1. Ga$_{2}$PSb (R3m), ε_[0001] = +1.2%, uniaxial: r²SCAN+SOC density of states within about 0.2 eV of the Fermi energy 0.017 states/eV per atom
2. Na$_{2}$MgSbH (P4/mmm): LDA density of states within about 0.2 eV of the Fermi energy 0.156 states/eV per atom
3. Sc2HfN3 (Immm): BEEF-vdW density of states within about 0.2 eV of the Fermi energy 0.186 states/eV per atom
4. Hf$_{2}$Ge (I4/mcm), ε_[110] = +1%, uniaxial: optB88-vdW density of states within about 0.2 eV of the Fermi energy 0.349 states/eV per atom, E(ε) − E(0) 1.234 meV atom⁻¹, applied uniaxial stress (σ > 0 for tension) 1.977 GPa